First-principles data

CH3N adsorbed on Si-terminated PtSi(011) (axes b < a < c) by rev-vdW-DF2 (remark: the surface itself rearranges) => nearest surface Si distance from adsorbate N 1.74 angstrom, d_C–H of the adsorbed species 1.10 angstrom, d_C–N of the adsorbed species 1.45 angstrom
clean Si-Co-Si trilayer-terminated CoSi₂(111) with adsorbed NH₃, adsorbed as the whole molecule, 0.91 per square nanometre by rev-vdW-DF2 => minimum N-Si distance between adsorbate N and surface Si 1.98 angstrom
N adsorbed atomically on IrSi(011) with Si termination (axes b < a < c) by rev-vdW-DF2 => nearest surface Si distance from adsorbate N 1.75 angstrom, nearest surface Ir distance from adsorbate N 2.01 angstrom
HNEtMe adsorbed on bare NiSi(010), in the setting Pnma, whose b is the shortest axis, adsorbed as the whole molecule, 0.89 per square nanometre by r²SCAN+rVV10 (remark: the thin slab distorts; the surface is metastable, as it has a lower form) => minimum N-Si distance between adsorbate N and surface Si 1.95 angstrom, largest Δr(C–N) upon adsorption 0.041 angstrom, largest Δr(C–H) upon adsorption -0.014 angstrom, largest Δr(N–H) upon adsorption 0.014 angstrom
CH3N adsorbed on Si-terminated TaSi2(10-12) by rev-vdW-DF2 => nearest surface Si distance from adsorbate N 1.82 angstrom, nearest surface Ta distance from adsorbate N 2.17 angstrom, d_C–H of the adsorbed species 1.10 angstrom, d_C–N of the adsorbed species 1.49 angstrom
SiClN(C(CH3)(NCH(CH3)2))(CH(CH3)2) adsorbed on Co/Si-terminated CoSi(100) by rev-vdW-DF2 => nearest surface Si distance from adsorbate N 1.96 angstrom, nearest surface Co distance from adsorbate H 1.81 angstrom, nearest surface Co distance from adsorbate Si 2.22 angstrom, nearest-neighbor distance from adsorbate Si to surface Si 2.57 angstrom, nearest surface Co distance from adsorbate Cl 2.56 angstrom, d_max(C-C) within the adsorbate 1.53 angstrom
NH₂ adsorbed on the chlorine-terminated Si₀.₅Ge₀.₅(100) surface with a (2×1) dimer reconstruction and a single Cl on each dimer atom, adsorbed as the whole molecule, 0.82 per square nanometre by r²SCAN+rVV10 (remark: distant slab atoms move, so it may depend on the cell's size; one random arrangement of the alloy; at best metastable, as a reacted form is lower in r2SCAN+rVV10; a bond of the surface opens) => minimum N-Si distance between adsorbate N and surface Si 1.77 angstrom, largest Δr(N–H) upon adsorption -0.007 angstrom
SiH3N(CH3)2 adsorbed on Si-terminated Mo3Si(110) by rev-vdW-DF2 => nearest surface Si distance from adsorbate N 1.98 angstrom, nearest surface Mo distance from adsorbate Si 2.54 angstrom, nearest-neighbor distance from adsorbate Si to surface Si 2.59 angstrom, nearest surface Mo distance from adsorbate H 1.82 angstrom, d_C–N of the adsorbed species 1.48 angstrom, d_N–Si of the adsorbed species 1.90 angstrom
SiClN(C(CH₃)(NCH₃))(CH₃)/Si-terminated NiSi₂(111) by rev-vdW-DF2 => nearest surface Si distance from adsorbate N 1.90 angstrom, nearest surface Ni distance from adsorbate Si 2.23 angstrom, nearest-neighbor distance from adsorbate Si to surface Si 2.28 angstrom, maximum C-N bond length within the adsorbate 1.47 angstrom, C-C bond length of the adsorbed species 1.50 angstrom, d_N–Si of the adsorbed species 1.81 angstrom
SiFN(CH3)2 adsorbed on Si-terminated C54-TiSi2(111) by rev-vdW-DF2 => nearest surface Si distance from adsorbate N 2.06 angstrom, nearest surface Ti distance from adsorbate Si 2.41 angstrom, nearest-neighbor distance from adsorbate Si to surface Si 2.51 angstrom, maximum C-N bond length within the adsorbate 1.49 angstrom, d_N–Si of the adsorbed species 1.85 angstrom, d_Si–F of the adsorbed species 1.63 angstrom
Hf(NEt2)4 adsorbed on dried amorphous SiO2, with strained, exposed Si and 1.4 free OH per nm², adsorbed as the whole molecule, 0.34 per square nanometre by r²SCAN+rVV10 (remark: one small patch, and a learned potential made the glass; the surface is metastable, as it has a lower form; at best metastable, as a reacted form is lower in r2SCAN+rVV10) => minimum N-Si distance between adsorbate N and surface Si 1.89 angstrom, largest Δr(Hf–N) upon adsorption 0.355 angstrom, largest Δr(C–N) upon adsorption 0.052 angstrom, largest Δr(C–H) upon adsorption -0.018 angstrom
SiH₂N(CH₃)₂ adsorbate on NbSi₂(10-12), Si-terminated by rev-vdW-DF2 => nearest surface Si distance from adsorbate N 1.92 angstrom, nearest-neighbor distance from adsorbate Si to surface Si 2.64 angstrom, nearest surface Nb distance from adsorbate Si 2.65 angstrom, maximum C-N bond length within the adsorbate 1.49 angstrom, d_N–Si of the adsorbed species 1.94 angstrom, d_Si–H of the adsorbed species 1.50 angstrom
SiIN(CH₃)₂ on Si-terminated tetragonal MoSi₂(112) by rev-vdW-DF2 (remark: some starts fell apart, so it may be short-lived) => nearest surface Si distance from adsorbate N 1.98 angstrom, nearest-neighbor distance from adsorbate Si to surface Si 2.30 angstrom, nearest surface Mo distance from adsorbate Si 2.45 angstrom, maximum C-N bond length within the adsorbate 1.49 angstrom, d_N–Si of the adsorbed species 1.88 angstrom, d_Si–I of the adsorbed species 2.51 angstrom
NH3 adsorbed on bare 4H-SiC(11-20), coverage 0.93 per nm², intact by r²SCAN+rVV10 => minimum N-Si distance between adsorbate N and surface Si 1.87 angstrom, largest Δr(N–H) upon adsorption 0.033 angstrom